Simulation summary

- Y4Pd2Ag in R-3m, Co substituting for Pd, 1 in 8: PET-OMat-S (machine-learned potential) substitution energy E_sub 1.33 eV
- ScZr6N8 in Fm-3m, No. 225, neutral N vacancy defect (VN) (5-fold site), 30-atom cell, from the pure elements: r2SCAN ΔEf 3.67 eV
- CaPdGe in P21/c, No. 14: LDA computed band gap Eg 0.00 eV
- LaCrAs2 in R-3m, No. 166: PBEsol magnetic moment 0.71 μ_B/atom
- Sc2ZrNi4Si4 in Immm, No. 71, substitutional Ga impurity at the Si site (GaSi) (6-fold site), 1 in 16: vdW-DF3-opt2 (remark: doubtful: it includes the strain energy of another functional's geometry) substitution energy E_sub 0.93 eV
- Sc3Ir2Cu in Cmmm, No. 65: PBEsol formation energy per atom -0.78 eV/atom
- ZrHf2SeS5 in Cm, No. 8: SevenNet-0+D3(BJ) (machine-learned potential) mean atomic volume 22.0 Å3/atom
- Ti5Si3N in P63/mcm, neutral N-on-Si antisite, 36-atom cell, from the pure elements: MACE-MPA-0 (machine-learned potential) ΔEf 0.94 eV
- ordered In0.5Ga0.5F3 in R-3, No. 148, (11-20) face, 12.9 Å film: r2SCAN computed smallest valence-to-conduction band gap at the same k-point 4.091 eV
- ScZr4N in P-1, neutral Zr interstitial, 36-atom cell, from the pure elements: r2SCAN ΔEf 2.69 eV
- Li2H4O2BrI in Pmm2, No. 25, neutral H vacancy defect (VH) (site 1 of 2), 40-atom cell: vdW-DF2 net spin magnetization integrated over the cell 1 μ_B, highest spin magnetic moment among all atomic sites 0.316 μ_B
- Ni2Cu3Al3 in P-62m, No. 189, (10-10) face, 16.8 Å film: MS-B86bl (remark: doubtful: the k-mesh, or the interpolation on it, may be too coarse) density of states N(E) averaged over approximately EF ± 0.2 eV 0.431 states/eV per atom
- LaNi2O4 in C2/c, Mg substituting for La, 1 in 4: HSE06 (remark: doubtful: the cell isn't fully relaxed) computed largest Eg near the Fermi energy 0.647 eV, computed energy separation between the highest filled and lowest empty states 0.647 eV, net spin magnetization integrated over the cell 5 μ_B, highest spin magnetic moment among all atomic sites 0.840 μ_B
- AgIn2AsSe2 in I-4m2, No. 119, (100) face, 4.3 Å film: HSE06 E_vac − E_CBM 3.98 eV
- Hf2Zr2SO5 in P1: r2SCAN formation energy per atom -2.93 eV/atom
- NaHCl2 in Pnnm: LDA electron effective mass m* 0.41 m_0